Simulation summary

Calculations on cubic TiVO3 [Pm-3m] with HSE (remark: not the ground state; doubtful: it includes the strain energy of another functional's geometry) yield a formation energy of -2.1 eV per atom.
With r²SCAN, we obtain for cubic CeLi2In [Fm-3m] a formation energy of -0.3 eV per atom.
Calculations on cubic TiCo4Cu [F-43m] with DFT-LDA yield a formation energy of -0.1 eV per atom.
With GGA-PBEsol, we obtain for trigonal AgHf2N3 [P-3m1] a formation energy of -1.2 eV per atom.
With TM, we obtain for trigonal Pb7HgSe7Te [P3m1] (remark: doubtful: it includes the strain energy of another functional's geometry) a formation energy of -0.3 eV per atom.
With PET-MAD-S 1.6 (machine-learned potential), we obtain for hexagonal SrAgAs [P63/mmc] a formation energy of -0.9 eV per atom.
Calculations on NaCuSe [P63/mmc] with PET-OMAD-S (machine-learned potential) yield a formation energy of -0.6 eV per atom.
Calculations on rhombohedral Mo5Al2C3 [R-3m] with r²SCAN yield a formation energy of -0.1 eV per atom.